DFT results

With DFT-HSE06, we obtain for a (010)-oriented monoclinic MgBe₂Te₃ surface [Cc, No. 9] (12.6 Å film) a surface energy of 0.38 J m-2.

Calculations on a (010)-oriented orthorhombic Pd₄BiAs₃ surface [Imm2, No. 44] (12.0 Å film) with DFT-HSE06 (remark: doubtful: it includes the strain energy of another functional's geometry) yield a surface energy of 0.95 J m-2.

Calculations on a (110)-oriented tetragonal PtAg₅ surface [P4/mmm, No. 123] (8.0 Å film) with EAM (force field) yield a surface energy of 1.13 J m-2.

Calculations on a (112̄0)-oriented trigonal HfTi₃C₂As₂ surface [P3m1, No. 156] (8.0 Å film) with DFT-r2SCAN yield a surface energy of 2.02 J m-2.

With optB88-vdW, we obtain for the (010) surface of CaY3Bi4 [P2/c] (8.8 Å film) (remark: doubtful: it includes the strain energy of another functional's geometry) a surface energy of 0.82 J m-2.

With MACE-MPA-0 (machine-learned potential), we obtain for a (001)-oriented perovskite CaNbO₃ surface (8.2 Å film) a surface energy of 1.02 J m-2.

With DFT-HSE06, we obtain for a (010)-oriented orthorhombic CaO₃ surface [Aea2, No. 41] (9.1 Å film) a surface energy of 0.58 J m-2.

Calculations on a (101̄0)-oriented trigonal Sr₂PtIn₆ surface [P3̄m1, No. 164] (11.2 Å film) with SCAN+rVV10 (remark: doubtful: it includes the strain energy of another functional's geometry) yield a surface energy of 0.63 J m-2.

Calculations on a (112̄0)-oriented hexagonal Hf₃N surface [P6₃22, No. 182] (11.0 Å film) with DFT-HSE06 (remark: doubtful: it includes the strain energy of another functional's geometry) yield a surface energy of 2.85 J m-2.

Calculations on a (010)-oriented orthorhombic Cs₂PdAuO₄ surface [Amm2, No. 38] (13.0 Å film) with DFT-PBEsol yield a surface energy of 0.16 J m-2.

With vdW-DF3-opt1, we obtain for a (010)-oriented orthorhombic TcP₃ surface [Pnma, No. 62] (6.1 Å film) (remark: doubtful: it includes the strain energy of another functional's geometry) a surface energy of 1.76 J m-2.

With HSE12s, we obtain for a (110)-oriented cubic MgScAu₂ surface [Fm3̄m, No. 225] (11.7 Å film) (remark: doubtful: it includes the strain energy of another functional's geometry) a surface energy of 1.11 J m-2.

Calculations on a (110)-oriented antifluorite magnesium methanide surface (11.5 Å film) with DFT-r2SCAN yield a surface energy of 1.49 J m-2.

Calculations on the (110) surface of RuIr3 [P4/mmm] (9.5 Å film) with DFT-r2SCAN yield a surface energy of 3.21 J m-2.

With HISS, we obtain for a (010)-oriented orthorhombic Au₆Ag₂Ge surface [Cmmm, No. 65] (7.0 Å film) (remark: doubtful: it includes the strain energy of another functional's geometry) a surface energy of 0.97 J m-2.

With DFT-r2SCAN, we obtain for a (112̄0)-oriented trigonal GaAl₂As₃ surface [P3m1, No. 156] (8.0 Å film) a surface energy of 0.81 J m-2.